Calculated properties

Q: What does r2SCAN give for CeZnPO [#166]?
A: The elastic stiffness constant C11 is 186 GPa, the elastic stiffness constant C12 is 66.7 GPa, the elastic stiffness constant C13 is 49.5 GPa, the elastic stiffness constant C33 is 168 GPa, the elastic stiffness constant C44 is 48.7 GPa and the elastic stiffness constant C14 is 3.5 GPa.

Task: estimate the r2SCAN+rVV10 result for Tl3CeU2Te6 [#12].
Answer: n(Tl 6s) per atom summed over filled states 1.9, DOS-weighted average of E − E_VBM over occupied Tl 6s states -5.43 eV, n(Tl 6p) per atom summed over filled states 1.0, n(Ce 5d) per atom summed over filled states 1.8, n(Ce 4f) per atom summed over filled states 1.2 and DOS-weighted average of E − E_VBM over occupied Ce 4f states -0.47 eV

Q: What does r2SCAN give for Li4RhPdCd2 [#115]?
A: The Vzz at the Rh nucleus is -0.05 ×10²¹ V/m², the quadrupole asymmetry parameter for rhodium is 0.00, the Vzz at the Cd nucleus is 2.54 ×10²¹ V/m² and the quadrupole asymmetry parameter for cadmium is 0.76.

Task: estimate the r2SCAN result for TbNb6Sn6 [P6/mmm].
Answer: intensity reflection coefficient at 450 nm 46 %, intensity reflection coefficient at 550 nm 48 %, intensity reflection coefficient at 633 nm 52 % and intensity reflection coefficient at 650 nm 52 %